PBE predicts that orthorhombic CsGdZnTe3 (space group Cmcm, no. 63) has a ρ_calc of 5.35 g/cm3, a decomposition energy ΔE_d (compound minus competing phases) of -25 meV atom⁻¹ and an energy of cohesion of 3.25 eV per atom. As measured, it has a density of 5.679 g/cm³ (orthorhombic, 153 K, calculated from X-ray cell).

PBE gives monoclinic Lu3Se4Cl (space group Cc, no. 9) a V/N of 28 Å³ per atom.